DFT results

Crystal	Functional	Remark	Electrons gained by the electrode per interface area (QTAIM/Bader) [per nm²]
a stack of amorphous SiO2 between Pt(111) electrodes	DFT (PBEsol)	one small model of the interface	0.08
MIM capacitor stack with an amorphous Al2O3 dielectric and Pt(111) electrodes	LAK	one small model of the interface; run without spin	0.89
amorphous HfO2 layer between Ti3AlC(001) electrodes	HSE06 hybrid DFT	one small model of the interface; run without spin	-3.32
stack of amorphous ZrO2 between TiN(001) electrodes with 5.2 extra O atoms/nm²	LAK	one small model of the interface	-5.61
stack of amorphous SiO2 between TiN(001) electrodes with 1.7 extra O atoms/nm²	HSE06 hybrid DFT	one small model of the interface	-2.30
a stack of amorphous SiO2 between TaN(001) electrodes with 4.0 more O per nm²	HSE06 hybrid DFT	one small model of the interface	-4.99
a stack of amorphous HfO2 between TiN(001) electrodes with 5.2 more O per nm²	r2SCAN meta-GGA	one small model of the interface	-5.31
a stack of orthorhombic Hf0.5Zr0.5O2 between W(001) electrodes	r2SCAN meta-GGA	one small model of the interface	-1.98